Computed values

## RuCoIrNiSi8 (P2/m)
PET-OMat-S (machine-learned potential) results
remark: doubtful: the cell and its end members may not have kept one structure
energy of mixing ΔE_mix (reference states: RuCo2NiSi8 and RuIr2NiSi8, both in space group P2/m): -0.980 meV atom⁻¹